Ba4Al5 [P63/mmc, hexagonal] by r2SCAN → plasma frequency 1.41 eV, rms Fermi velocity 2.53 ×10⁵ m/s, resistivity times mean free path 72.8 ×10⁻¹⁶ Ω m², lowest plasma frequency 1.29 eV, highest plasma frequency 1.62 eV, resistivity times mean free path along best axis 61.6 ×10⁻¹⁶ Ω m²
Ba6PtAs2 [C2/m, monoclinic] by r2SCAN+rVV10 → plasma frequency 1.03 eV, rms Fermi velocity 2.71 ×10⁵ m/s, resistivity times mean free path 131 ×10⁻¹⁶ Ω m², lowest plasma frequency 0.72 eV, highest plasma frequency 1.25 eV, resistivity times mean free path along best axis 84.1 ×10⁻¹⁶ Ω m²
Sr4SnP [P4/mmm] by r2SCAN → plasma frequency 1.06 eV, rms Fermi velocity 2.88 ×10⁵ m/s, resistivity times mean free path 130 ×10⁻¹⁶ Ω m², lowest plasma frequency 1.01 eV, highest plasma frequency 1.08 eV, resistivity times mean free path along best axis 125 ×10⁻¹⁶ Ω m²
BaSr2Al2 [Cmc21, orthorhombic] by r2SCAN+rVV10 → plasma frequency 1.17 eV, rms Fermi velocity 1.57 ×10⁵ m/s, resistivity times mean free path 63.8 ×10⁻¹⁶ Ω m², lowest plasma frequency 0.67 eV, highest plasma frequency 1.74 eV, resistivity times mean free path along best axis 33.1 ×10⁻¹⁶ Ω m²